DFT results

With rev-vdW-DF2, we obtain for the band of the antisymmetric Si-O stretch of O bonded to two Si (one mode per cell) at the reacting site after the step O-H* + SiMe3(NEt2) → O-SiMe2(NEt2)* + CH4 on amorphous SiO2 surface carrying 4.1 × 10¹⁴ OH/cm² (computational cell 1.5 nm² in area) (remark: not checked against measurements; one small patch, and a learned potential made the glass; the product may have lower forms) an infrared intensity per cell for polarization perpendicular to the surface of 210 km/mol.
Calculations on the band of the antisymmetric C-H stretch of CH3 bonded to C (12 modes per cell) at the reacting site after the step Si-H* + Mo(NtBu)2(NMe2)2 → Si-Mo(NtBu)2(NMe2)* + HNMe2 on H-saturated Si(100)-2×1 (two H per dimer, one on each Si) (computational cell 1.2 nm² in area) with DFT-PBEsol (remark: not checked against measurements; the product may have lower forms; rough, from few k-points) yield a sum of the two in-plane components of the infrared intensity per cell of 230 km/mol.
Calculations on the band of the Zn-O stretch of O bonded to two Ga and two Zn (mixed with the Zn-C stretch of CH2 bonded to C and Zn; one mode per cell) at the reacting site after the step O-H* + ZnEt2 → O-ZnEt* + C2H6 on amorphous InGaZnO4 surface carrying 6.9 × 10¹⁴ OH/cm² (computational cell 1.2 nm² in area) with DFT-PBEsol (remark: not checked against measurements; one small patch, and a learned potential made the glass; the product may have lower forms; rough, from few k-points) yield a sum of the two in-plane components of the infrared intensity per cell of 92 km/mol.
Calculations on the band of the symmetric C-H stretch of CH3 bonded to C (one mode per cell) at the reacting site after the step Pt(MeCp)Me3 → Pt(MeCp)Me2* + Me* on bare Mo(110) (1.1 nm² cell) with DFT-PBEsol (remark: not checked against measurements; other bonds also changed, which the equation doesn't show; the product may have lower forms) yield an infrared intensity per cell for polarization perpendicular to the surface of 18 km/mol.